| Crystal | Case | Functional | Remark | Ea relative to separately adsorbed reactants [eV] |
|---|---|---|---|---|
| the reaction HCOOH* + O* → HCOO* + OH* on Mo(110) | - | rev-vdW-DF2 | this method missed its lab check | 0.26 |
| RuCl₄* + AlH₃* → AlH₃Cl* + RuCl₃* on Ru(0001) | - | RPBE//rev-vdW-DF2 | the saddle is only one stage's, and another may be higher; DFT didn't follow the whole path | 0.53 |
| reaction CCHCHCHCCH₂CH₂CO* + O* → CCHCHCHCCHCH₂CO* + OH* on the Rh(211) surface | - | r²SCAN+rVV10//rev-vdW-DF2 | the same calculation in rev-vdW-DF2 missed its lab check; the slab's lower magnetic state isn't used | 1.22 |
| the reaction Ir(CH2CHCH2)* + O* → Ir(CH2CCH2)* + OH* on Ir(111) | - | rev-vdW-DF2 | this method missed its lab check | 1.74 |
| the reaction Co(Cp)* + O* → Co* + cyclo[CH(O)CHCHCHCH]* on Co(0001) | - | rev-vdW-DF2 | this method missed its lab check; the saddle is only one stage's, and another may be higher; a lower path, on which other bonds change too, may exist; DFT didn't follow the whole path | 2.23 |
| the reaction SiCH3* + H* → CH4* + Si* on Si-terminated C54-TiSi2(111) | - | RPBE//rev-vdW-DF2 | - | 2.19 |
| the reaction Co(acac)2* + H* → Co(acac)* + Hacac* on Si-terminated CoSi2(111) | Hacac: acetylacetone (enol), acac: acetylacetonate | rev-vdW-DF2 | this method missed its lab check; a lower path, on which other bonds change too, may exist; only an estimate, as no saddle converged | 1.08 |
| the reaction Si3H8* + Cl* → SiH3SiH2SiH2* + HCl* on Si-terminated IrSi(011) (axes b < a < c) | - | RPBE//rev-vdW-DF2 | only an estimate, as no saddle converged; further bonds break past the saddle | 0.57 |
| the reaction TaCl2* + H* → TaCl* + HCl* on Al-terminated Al3Ta(110) | - | RPBE//rev-vdW-DF2 | only an estimate, as no saddle converged | 1.75 |
| cyclo[CCHCH(O)CHCHCH]* + O* → cyclo[CCH(O)CHCCHCH]* + OH* on W(110) | - | optB88-vdW//rev-vdW-DF2 | the same calculation in rev-vdW-DF2 missed its lab check | 2.09 |
| reaction MoI4* + Si* → MoI3* + SiI* on Si-terminated hexagonal MoSi2(10-11) | - | optB88-vdW//rev-vdW-DF2 | the same calculation in rev-vdW-DF2 missed its lab check; the surface itself rearranges; a lower path, on which other bonds change too, may exist | 0.70 |